First-principles data

* hafnium niobium aluminum carbide (HfNbAlC) [P-3m1, No. 164], (10-10) surface plane, thickness t = 8.3 Å: r2SCAN electronic DOS in a window of about ±0.2 eV centered on the Fermi energy 0.551 states/eV per atom
* platinum telluride (PtTe) [R-3m, No. 166]: PBEsol electronic DOS in a window of about ±0.2 eV centered on the Fermi energy 0.460 states/eV per atom, mean Fermi velocity ⟨v<sub>F</sub>⟩ 8.191 10⁵ m/s
* iron antimonide (FeSb<sub>2</sub>), (001)-oriented film, thickness t ≈ 8 Å: rVV10 electronic DOS in a window of about ±0.2 eV centered on the Fermi energy 0.959 states/eV per atom, near-E<sub>F</sub> spin polarization -33.29 %, maximum atom-resolved spin moment 2.232 Bohr magnetons
* Nb<sub>2</sub>CN(001) slab [Pmmn, No. 59], thickness t = 6.3 Å: r2SCAN electronic DOS in a window of about ±0.2 eV centered on the Fermi energy 0.470 states/eV per atom
* intermetallic PtGa, (001)-oriented film, thickness t ≈ 8 Å: r2SCAN electronic DOS in a window of about ±0.2 eV centered on the Fermi energy 0.274 states/eV per atom
* CdI2-type FeBr<sub>2</sub> [P-3m1, No. 164], two-dimensional crystal, number of layers: 2: r²SCAN+rVV10 electronic DOS in a window of about ±0.2 eV centered on the Fermi energy 0.839 states/eV per atom, near-E<sub>F</sub> spin polarization -100 %, maximum atom-resolved spin moment 3.579 Bohr magnetons
* NbIrSi [Pnma], (001) surface, 10.9 Å film: PBEsol electronic DOS in a window of about ±0.2 eV centered on the Fermi energy 0.704 states/eV per atom
* tantalum niobium silicide (Ta<sub>2</sub>NbSi<sub>6</sub>) [C222, No. 21], (001) surface plane, thickness t = 13.1 Å: r2SCAN electronic DOS in a window of about ±0.2 eV centered on the Fermi energy 0.614 states/eV per atom
* bcc Nb(311) slab, thickness t = 4.5 Å: PW91 electronic DOS in a window of about ±0.2 eV centered on the Fermi energy 1.307 states/eV per atom
* Co(110) slab [Fm-3m, No. 225], thickness t = 9.8 Å: PBE (remark: doubtful) electronic DOS in a window of about ±0.2 eV centered on the Fermi energy 2.683 states/eV per atom
* NaMoO2 [R-3m], (11-20) surface, 7.1 Å film: r2SCAN electronic DOS in a window of about ±0.2 eV centered on the Fermi energy 0.188 states/eV per atom
* 3R-NbS2 [R3m], sheet, 1 layer: optB88-vdW electronic DOS in a window of about ±0.2 eV centered on the Fermi energy 0.882 states/eV per atom